1. Sr4SeTe3 [Cmmm, orthorhombic], [100] axis strained uniaxially by -1.2%: HSE06 V/N 35.6 Å³/atom
2. Ca2Co2O5 [P4/mmm, tetragonal]: r2SCAN (remark: not the ground state; doubtful) N(E) within ~0.2 eV of EF 0.720 states/eV per atom, spin polarization near the Fermi level -58.92 %, maximum local spin moment 2.258 μ_B
3. Ba3Sr3Ir3Al2Ga [Cm, monoclinic], [010] axis strained uniaxially by -1.6%: MACE-MPA-0 (machine-learned potential) V/N 35.1 Å³/atom
4. CdZn3Se3Te [R3m, rhombohedral]: Stillinger-Weber (force field) elastic stiffness coefficient c44 22.86 GPa, VRH Poisson's ratio 0.307, longitudinal sound velocity vl (polycrystalline) 4.367 km/s, aggregate shear-wave velocity VS 2.305 km/s, Debye temperature from elastic wave velocities 261.2 K
5. NbMnPd6 [P4/mmm, tetragonal], external pressure of 10 GPa: PBEsol aggregate shear-wave velocity VS 3.030 km/s, Debye temperature from elastic wave velocities 418.4 K
6. Al4B3Sb7 [Imm2, orthorhombic]: PBEsol Voigt–Reuss–Hill shear modulus 40.61 GPa, VRH Young's modulus 101.7 GPa, VRH Poisson's ratio 0.252, empirical-model Hv 6.133 GPa, longitudinal sound velocity vl (polycrystalline) 4.994 km/s
7. Li4IrAuIn2 [P-6m2]: PBEsol (remark: doubtful) N(E) within ~0.2 eV of EF 0.397 states/eV per atom
8. CrNi2Al [P42/mmc]: PBEsol N(E) within ~0.4 eV of EF 0.937 states/eV per atom, spin polarization near the Fermi level 10.93 %, maximum local spin moment 2.569 μ_B, energy relative to the Fm-3m ordering 43.33 meV per atom
9. GaB7N8 [Imm2]: GFN1-xTB (tight binding) CBM effective mass 0.96 m₀
10. RuRhNiAg [Cmm2]: optPBE-vdW (remark: doubtful: it includes the strain energy of another functional's geometry) enthalpy of formation 0.39 eV per atom
11. HfZr2S5Te [P1, triclinic], +1% isotropic strain within the (001) plane: CHGNet 0.3.0+D3(BJ) (machine-learned potential) ΔE vs. the undeformed cell 0.867 meV per atom, average in-plane stress (σxx + σyy)/2 (tensile > 0) 0.576 GPa
12. CaMg2La [Fm-3m, cubic]: GW (G0W0 from PBEsol) N(E) within ~0.2 eV of EF 0.833 states/eV per atom, average vF 4.217 10⁵ m/s